r²SCAN with spin–orbit coupling gives Al1 Rh1 Ru1 Ti1 (space group F-43m) (remark: The undoped crystal's own electrons and holes change the coefficient by 10 μV/K or more up to 10¹⁹ per cm³ at 300 K, up to 10²⁰ at 600 K and up to 10²⁰ at 900 K, and the second set's often at heavier doping and lower temperature too. Those values, of which some even have their sign reversed, hang on the gap, and on giving electrons and holes the same relaxation time. HSE06 gives these bands a gap of 0.45 eV) a undoped conductivity over relaxation time (300 K) of 1.8 ×10¹⁸ per Ω m s, a undoped conductivity over relaxation time (600 K) of 7.8 ×10¹⁸ per Ω m s and a undoped conductivity over relaxation time (900 K) of 16 ×10¹⁸ per Ω m s. r²SCAN with spin–orbit coupling predicts that Ag2 Ge1 In2 Se6 (space group Cc) (remark: The undoped crystal's own electrons and holes change the coefficient by 10 μV/K or more up to 10¹⁹ per cm³ at 900 K, and the second set's often at heavier doping and lower temperature too. Those values, of which some even have their sign reversed, hang on the gap, and on giving electrons and holes the same relaxation time. r2SCAN usually makes a gap too narrow. HSE06 gives these bands a gap of 1.34 eV) has a undoped conductivity over relaxation time (600 K) of 0.0019 ×10¹⁸ per Ω m s and a undoped conductivity over relaxation time (900 K) of 0.050 ×10¹⁸ per Ω m s. HSE06 with spin–orbit coupling gives As2Te5 (space group C2/m) a undoped conductivity over relaxation time (third, 300 K) of 1.5 ×10¹⁸ per Ω m s, a undoped conductivity over relaxation time (third, 600 K) of 2.1 ×10¹⁸ per Ω m s and a undoped conductivity over relaxation time (third, 900 K) of 3.1 ×10¹⁸ per Ω m s. r²SCAN with spin–orbit coupling predicts that As1 Ba6 P3 (space group R3) (remark: The undoped crystal's own electrons and holes change the coefficient by 10 μV/K or more up to 10¹⁸ per cm³ at 900 K, and the second set's often at heavier doping and lower temperature too. Those values hang on the gap, and on giving electrons and holes the same relaxation time. r2SCAN usually makes a gap too narrow. HSE06 gives these bands a gap of 1.43 eV) has a undoped conductivity over relaxation time (900 K) of 0.012 ×10¹⁸ per Ω m s. r²SCAN with spin–orbit coupling predicts that Sr2GaGeN (space group P21/m) (remark: The undoped crystal's own electrons and holes change the coefficient by 10 μV/K or more up to 10¹⁸ per cm³ at 300 K, up to 10¹⁹ at 600 K and up to 10²⁰ at 900 K, and the second set's often at heavier doping and lower temperature too. Those values hang on the gap, and on giving electrons and holes the same relaxation time. r2SCAN usually makes a gap too narrow. HSE06 gives these bands a gap of 0.50 eV) has a undoped conductivity over relaxation time (third, 300 K) of 0.010 ×10¹⁸ per Ω m s, a undoped conductivity over relaxation time (third, 600 K) of 0.21 ×10¹⁸ per Ω m s and a undoped conductivity over relaxation time (third, 900 K) of 0.69 ×10¹⁸ per Ω m s. r²SCAN with spin–orbit coupling predicts that In2AlAs3 (space group I-4m2) (remark: The undoped crystal's own electrons and holes change the coefficient by 10 μV/K or more up to 10¹⁸ per cm³ at 900 K, and the second set's often at heavier doping and lower temperature too. Those values hang on the gap, and on giving electrons and holes the same relaxation time. r2SCAN usually makes a gap too narrow. HSE06 gives these bands a gap of 1.03 eV) has a undoped conductivity over relaxation time (600 K) of 0.0017 ×10¹⁸ per Ω m s and a undoped conductivity over relaxation time (900 K) of 0.038 ×10¹⁸ per Ω m s. r²SCAN with spin–orbit coupling predicts that PbO2 (space group C2/m) (remark: The undoped crystal's own electrons and holes change the coefficient by 10 μV/K or more up to 10¹⁹ per cm³ at 300 K, up to 10²⁰ at 600 K and up to 10²¹ at 900 K, and the second set's often at heavier doping and lower temperature too. Those values, of which some even have their sign reversed, hang on the gap, and on giving electrons and holes the same relaxation time. r2SCAN usually makes a gap too narrow. HSE06 gives these bands a gap of 0.77 eV) has a undoped conductivity over relaxation time (best conducting, 300 K) of 0.45 ×10¹⁸ per Ω m s, a undoped conductivity over relaxation time (best conducting, 600 K) of 2.8 ×10¹⁸ per Ω m s, a undoped conductivity over relaxation time (best conducting, 900 K) of 6.2 ×10¹⁸ per Ω m s, a undoped conductivity over relaxation time (second, 300 K) of 0.37 ×10¹⁸ per Ω m s, a undoped conductivity over relaxation time (second, 600 K) of 2.5 ×10¹⁸ per Ω m s and a undoped conductivity over relaxation time (second, 900 K) of 6.1 ×10¹⁸ per Ω m s. r²SCAN with spin–orbit coupling predicts that Ga1 P3 Sr3 (space group Cmce) (remark: The undoped crystal's own electrons and holes change the coefficient by 10 μV/K or more up to 10¹⁸ per cm³ at 900 K, and the second set's often at heavier doping and lower temperature too. Those values hang on the gap, and on giving electrons and holes the same relaxation time. r2SCAN usually makes a gap too narrow. HSE06 gives these bands a gap of 1.37 eV) has a undoped conductivity over relaxation time (a, 600 K) of 0.00016 ×10¹⁸ per Ω m s, a undoped conductivity over relaxation time (a, 900 K) of 0.0082 ×10¹⁸ per Ω m s, a undoped conductivity over relaxation time (b, 600 K) of 0.00022 ×10¹⁸ per Ω m s, a undoped conductivity over relaxation time (b, 900 K) of 0.012 ×10¹⁸ per Ω m s, a undoped conductivity over relaxation time (c, 600 K) of 0.00032 ×10¹⁸ per Ω m s and a undoped conductivity over relaxation time (c, 900 K) of 0.015 ×10¹⁸ per Ω m s. r²SCAN with spin–orbit coupling predicts that Ag2 Cd1 Se1 Si1 Te3 (space group Cm) (remark: The undoped crystal's own electrons and holes change the coefficient by 10 μV/K or more up to 10¹⁸ per cm³ at 600 K and up to 10¹⁹ at 900 K, and the second set's often at heavier doping and lower temperature too. Those values hang on the gap, and on giving electrons and holes the same relaxation time. r2SCAN usually makes a gap too narrow. HSE06 gives these bands a gap of 1.01 eV) has a undoped conductivity over relaxation time (300 K) of 9e-06 ×10¹⁸ per Ω m s, a undoped conductivity over relaxation time (600 K) of 0.0098 ×10¹⁸ per Ω m s and a undoped conductivity over relaxation time (900 K) of 0.14 ×10¹⁸ per Ω m s. r²SCAN with spin–orbit coupling gives Cu2 S2 Se2 Sn1 Zn1 (space group Fmm2) (remark: The undoped crystal's own electrons and holes change the coefficient by 10 μV/K or more up to 10¹⁸ per cm³ at 300 K, up to 10¹⁹ at 600 K and up to 10²⁰ at 900 K, and the second set's often at heavier doping and lower temperature too. Those values, of which some even have their sign reversed, hang on the gap, and on giving electrons and holes the same relaxation time. r2SCAN usually makes a gap too narrow. HSE06 gives these bands a gap of 0.82 eV) a undoped conductivity over relaxation time (a, 300 K) of 0.095 ×10¹⁸ per Ω m s, a undoped conductivity over relaxation time (a, 600 K) of 0.82 ×10¹⁸ per Ω m s, a undoped conductivity over relaxation time (a, 900 K) of 2.3 ×10¹⁸ per Ω m s, a undoped conductivity over relaxation time (b, 300 K) of 0.065 ×10¹⁸ per Ω m s, a undoped conductivity over relaxation time (b, 600 K) of 0.67 ×10¹⁸ per Ω m s and a undoped conductivity over relaxation time (b, 900 K) of 2.0 ×10¹⁸ per Ω m s. r²SCAN with spin–orbit coupling predicts that ZrGeTe4 (space group Cmc21) (remark: The undoped crystal's own electrons and holes change the coefficient by 10 μV/K or more up to 10¹⁹ per cm³ at 600 K and up to 10¹⁹ at 900 K, and the second set's often at heavier doping and lower temperature too. Those values, of which some even have their sign reversed, hang on the gap, and on giving electrons and holes the same relaxation time. r2SCAN usually makes a gap too narrow. HSE06 gives these bands a gap of 0.62 eV) has a undoped conductivity over relaxation time (300 K) of 0.00081 ×10¹⁸ per Ω m s, a undoped conductivity over relaxation time (600 K) of 0.093 ×10¹⁸ per Ω m s and a undoped conductivity over relaxation time (900 K) of 0.60 ×10¹⁸ per Ω m s. r²SCAN with spin–orbit coupling gives GeS (space group P21/m) (remark: The undoped crystal's own electrons and holes change the coefficient by 10 μV/K or more up to 10¹⁹ per cm³ at 600 K and up to 10¹⁹ at 900 K, and the second set's often at heavier doping and lower temperature too. Those values hang on the gap, and on giving electrons and holes the same relaxation time. r2SCAN usually makes a gap too narrow. HSE06 gives these bands a gap of 0.47 eV) a undoped conductivity over relaxation time (best conducting, 300 K) of 0.019 ×10¹⁸ per Ω m s, a undoped conductivity over relaxation time (best conducting, 600 K) of 0.50 ×10¹⁸ per Ω m s, a undoped conductivity over relaxation time (best conducting, 900 K) of 2.0 ×10¹⁸ per Ω m s, a undoped conductivity over relaxation time (second, 300 K) of 0.019 ×10¹⁸ per Ω m s, a undoped conductivity over relaxation time (second, 600 K) of 0.46 ×10¹⁸ per Ω m s and a undoped conductivity over relaxation time (second, 900 K) of 1.7 ×10¹⁸ per Ω m s. r²SCAN with spin–orbit coupling gives Ge4 Se3 Te1 (space group Pmn2₁) (remark: The undoped crystal's own electrons and holes change the coefficient by 10 μV/K or more up to 10¹⁸ per cm³ at 600 K and up to 10¹⁹ at 900 K, and the second set's often at heavier doping and lower temperature too. Those values hang on the gap, and on giving electrons and holes the same relaxation time. r2SCAN usually makes a gap too narrow. HSE06 gives these bands a gap of 0.81 eV) a undoped conductivity over relaxation time (a, 300 K) of 2.5e-05 ×10¹⁸ per Ω m s, a undoped conductivity over relaxation time (a, 600 K) of 0.039 ×10¹⁸ per Ω m s, a undoped conductivity over relaxation time (a, 900 K) of 0.61 ×10¹⁸ per Ω m s, a undoped conductivity over relaxation time (b, 300 K) of 1.7e-05 ×10¹⁸ per Ω m s, a undoped conductivity over relaxation time (b, 600 K) of 0.023 ×10¹⁸ per Ω m s and a undoped conductivity over relaxation time (b, 900 K) of 0.34 ×10¹⁸ per Ω m s. r²SCAN with spin–orbit coupling predicts that B6 C1 Li1 (space group Amm2) has a undoped conductivity over relaxation time (900 K) of 0.00054 ×10¹⁸ per Ω m s. r²SCAN with spin–orbit coupling gives Pd5 Se1 Zn1 (space group P4/mmm) (remark: The undoped crystal's own electrons and holes change the coefficient by 10 μV/K or more up to 10²¹ per cm³ at 300 K, up to 10²¹ at 600 K and up to 10²¹ at 900 K, and the second set's often at heavier doping and lower temperature too. Those values hang on the overlap, and on giving electrons and holes the same relaxation time. r2SCAN can close a real gap. HSE06 gives these bands no gap) a undoped conductivity over relaxation time (a, 300 K) of 130 ×10¹⁸ per Ω m s, a undoped conductivity over relaxation time (a, 600 K) of 130 ×10¹⁸ per Ω m s, a undoped conductivity over relaxation time (a, 900 K) of 140 ×10¹⁸ per Ω m s, a undoped conductivity over relaxation time (c, 300 K) of 250 ×10¹⁸ per Ω m s, a undoped conductivity over relaxation time (c, 600 K) of 250 ×10¹⁸ per Ω m s and a undoped conductivity over relaxation time (c, 900 K) of 240 ×10¹⁸ per Ω m s. HSE06 with spin–orbit coupling gives Ba1 Ca1 Ge1 (space group Pnma) a undoped conductivity over relaxation time (a, 600 K) of 0.0066 ×10¹⁸ per Ω m s, a undoped conductivity over relaxation time (a, 900 K) of 0.098 ×10¹⁸ per Ω m s, a undoped conductivity over relaxation time (b, 600 K) of 0.016 ×10¹⁸ per Ω m s, a undoped conductivity over relaxation time (b, 900 K) of 0.25 ×10¹⁸ per Ω m s, a undoped conductivity over relaxation time (c, 600 K) of 0.0064 ×10¹⁸ per Ω m s and a undoped conductivity over relaxation time (c, 900 K) of 0.099 ×10¹⁸ per Ω m s. HSE06 with spin–orbit coupling gives S5 Ta1 (space group P2₁/m) a undoped conductivity over relaxation time (best conducting, 300 K) of 420 ×10¹⁸ per Ω m s, a undoped conductivity over relaxation time (best conducting, 600 K) of 410 ×10¹⁸ per Ω m s, a undoped conductivity over relaxation time (best conducting, 900 K) of 410 ×10¹⁸ per Ω m s, a undoped conductivity over relaxation time (second, 300 K) of 54 ×10¹⁸ per Ω m s, a undoped conductivity over relaxation time (second, 600 K) of 55 ×10¹⁸ per Ω m s and a undoped conductivity over relaxation time (second, 900 K) of 57 ×10¹⁸ per Ω m s. HSE06 with spin–orbit coupling predicts that As2 Ca1 Mg2 (space group P-3m1) has a undoped conductivity over relaxation time (a, 900 K) of 0.00012 ×10¹⁸ per Ω m s and a undoped conductivity over relaxation time (c, 900 K) of 7.6e-05 ×10¹⁸ per Ω m s. HSE06 with spin–orbit coupling gives B2 Hf3 Ir5 (space group P4/mbm) a undoped conductivity over relaxation time (a, 300 K) of 12 ×10¹⁸ per Ω m s, a undoped conductivity over relaxation time (a, 600 K) of 13 ×10¹⁸ per Ω m s, a undoped conductivity over relaxation time (a, 900 K) of 14 ×10¹⁸ per Ω m s, a undoped conductivity over relaxation time (c, 300 K) of 1600 ×10¹⁸ per Ω m s, a undoped conductivity over relaxation time (c, 600 K) of 1600 ×10¹⁸ per Ω m s and a undoped conductivity over relaxation time (c, 900 K) of 1500 ×10¹⁸ per Ω m s. r²SCAN with spin–orbit coupling gives LuCuSn (space group P63mc) (remark: The undoped crystal's own electrons and holes change the coefficient by 10 μV/K or more up to 10²¹ per cm³ at 300 K, up to 10²¹ at 600 K and up to 10²¹ at 900 K, and the second set's often at heavier doping and lower temperature too. Those values, of which some even have their sign reversed, hang on the overlap, and on giving electrons and holes the same relaxation time. r2SCAN can close a real gap. HSE06 gives these bands no gap) a undoped conductivity over relaxation time (300 K) of 110 ×10¹⁸ per Ω m s, a undoped conductivity over relaxation time (600 K) of 110 ×10¹⁸ per Ω m s and a undoped conductivity over relaxation time (900 K) of 110 ×10¹⁸ per Ω m s. HSE06 with spin–orbit coupling gives Ag1 In1 Te4 Zn2 (space group I-42m) a undoped conductivity over relaxation time (a, 900 K) of 0.0013 ×10¹⁸ per Ω m s and a undoped conductivity over relaxation time (c, 900 K) of 0.0012 ×10¹⁸ per Ω m s. r²SCAN with spin–orbit coupling predicts that Sc3RhC4 (space group C2/m) (remark: The undoped crystal's own electrons and holes change the coefficient by 10 μV/K or more up to 10²¹ per cm³ at 300 K, up to 10²¹ at 600 K and up to 10²¹ at 900 K, and the second set's often at heavier doping and lower temperature too. Those values hang on the overlap, and on giving electrons and holes the same relaxation time. r2SCAN can close a real gap) has a undoped conductivity over relaxation time (300 K) of 73 ×10¹⁸ per Ω m s, a undoped conductivity over relaxation time (600 K) of 80 ×10¹⁸ per Ω m s and a undoped conductivity over relaxation time (900 K) of 90 ×10¹⁸ per Ω m s. r²SCAN with spin–orbit coupling predicts that Al5 C3 N1 (space group P6₃mc) (remark: The undoped crystal's own electrons and holes change the coefficient by 10 μV/K or more up to 10¹⁸ per cm³ at 900 K, and the second set's often at heavier doping and lower temperature too. Those values hang on the gap, and on giving electrons and holes the same relaxation time. r2SCAN usually makes a gap too narrow. HSE06 gives these bands a gap of 1.62 eV) has a undoped conductivity over relaxation time (a, 600 K) of 0.00031 ×10¹⁸ per Ω m s and a undoped conductivity over relaxation time (a, 900 K) of 0.022 ×10¹⁸ per Ω m s. r²SCAN with spin–orbit coupling gives Au1 La1 Sn1 (space group P6₃mc) (remark: The undoped crystal's own electrons and holes change the coefficient by 10 μV/K or more up to 10²⁰ per cm³ at 300 K, up to 10²⁰ at 600 K and up to 10²⁰ at 900 K, and the second set's often at heavier doping and lower temperature too. Those values, of which some even have their sign reversed, hang on the overlap, and on giving electrons and holes the same relaxation time. r2SCAN can close a real gap) a undoped conductivity over relaxation time (300 K) of 13 ×10¹⁸ per Ω m s, a undoped conductivity over relaxation time (600 K) of 18 ×10¹⁸ per Ω m s and a undoped conductivity over relaxation time (900 K) of 24 ×10¹⁸ per Ω m s. HSE06 with spin–orbit coupling predicts that In3GeO6 (space group Cmc21) has a undoped conductivity over relaxation time (a, 300 K) of 180 ×10¹⁸ per Ω m s, a undoped conductivity over relaxation time (a, 600 K) of 180 ×10¹⁸ per Ω m s, a undoped conductivity over relaxation time (a, 900 K) of 180 ×10¹⁸ per Ω m s, a undoped conductivity over relaxation time (b, 300 K) of 200 ×10¹⁸ per Ω m s, a undoped conductivity over relaxation time (b, 600 K) of 200 ×10¹⁸ per Ω m s and a undoped conductivity over relaxation time (b, 900 K) of 200 ×10¹⁸ per Ω m s. r²SCAN with spin–orbit coupling gives hexagonal Sb2Te (space group P-3m1) (remark: The undoped crystal's own electrons and holes change the coefficient by 10 μV/K or more up to 10¹⁹ per cm³ at 300 K, up to 10²⁰ at 600 K and up to 10²⁰ at 900 K, and the second set's often at heavier doping and lower temperature too. Those values, of which some even have their sign reversed, hang on the gap, and on giving electrons and holes the same relaxation time. r2SCAN usually makes a gap too narrow) a undoped conductivity over relaxation time (300 K) of 3.5 ×10¹⁸ per Ω m s, a undoped conductivity over relaxation time (600 K) of 12 ×10¹⁸ per Ω m s and a undoped conductivity over relaxation time (900 K) of 22 ×10¹⁸ per Ω m s. HSE06 with spin–orbit coupling predicts that AgAsS (space group Pnma) has a undoped conductivity over relaxation time (c, 300 K) of 7.6e-06 ×10¹⁸ per Ω m s, a undoped conductivity over relaxation time (c, 600 K) of 0.0064 ×10¹⁸ per Ω m s and a undoped conductivity over relaxation time (c, 900 K) of 0.079 ×10¹⁸ per Ω m s. r²SCAN with spin–orbit coupling gives Ag1 Ga5 Te8 (space group C2) (remark: The undoped crystal's own electrons and holes change the coefficient by 10 μV/K or more up to 10¹⁸ per cm³ at 300 K, up to 10¹⁹ at 600 K and up to 10²⁰ at 900 K, and the second set's often at heavier doping and lower temperature too. Those values, of which some even have their sign reversed, hang on the gap, and on giving electrons and holes the same relaxation time. r2SCAN usually makes a gap too narrow. HSE06 gives these bands a gap of 0.56 eV) a undoped conductivity over relaxation time (300 K) of 0.016 ×10¹⁸ per Ω m s, a undoped conductivity over relaxation time (600 K) of 0.35 ×10¹⁸ per Ω m s and a undoped conductivity over relaxation time (900 K) of 1.3 ×10¹⁸ per Ω m s. HSE06 with spin–orbit coupling gives AgIn5Se4S4 (space group P-42m) a undoped conductivity over relaxation time (a, 900 K) of 0.0064 ×10¹⁸ per Ω m s and a undoped conductivity over relaxation time (c, 900 K) of 0.0050 ×10¹⁸ per Ω m s. HSE06 with spin–orbit coupling gives Ba1 Se3 Ti1 (space group P6₃/mmc) a undoped conductivity over relaxation time (300 K) of 3.4 ×10¹⁸ per Ω m s, a undoped conductivity over relaxation time (600 K) of 9.6 ×10¹⁸ per Ω m s and a undoped conductivity over relaxation time (900 K) of 17 ×10¹⁸ per Ω m s. HSE06 with spin–orbit coupling predicts that Ir6Sn5B2 (space group P-62m) has a undoped conductivity over relaxation time (300 K) of 180 ×10¹⁸ per Ω m s, a undoped conductivity over relaxation time (600 K) of 190 ×10¹⁸ per Ω m s and a undoped conductivity over relaxation time (900 K) of 190 ×10¹⁸ per Ω m s. HSE06 with spin–orbit coupling gives P3 Si1 Sn1 (space group Pnma) a undoped conductivity over relaxation time (c, 300 K) of 160 ×10¹⁸ per Ω m s, a undoped conductivity over relaxation time (c, 600 K) of 160 ×10¹⁸ per Ω m s and a undoped conductivity over relaxation time (c, 900 K) of 160 ×10¹⁸ per Ω m s.